{"formula": "Cu₂Y₂O₅", "sg": "C2/m", "case": "(010)-oriented surface, 7.8 Å thick", "xc": "hybrid DFT (HSE06)", "remark": "doubtful: this k-mesh is coarse for a metal", "E_vac − E_CBM [eV]": 4.22}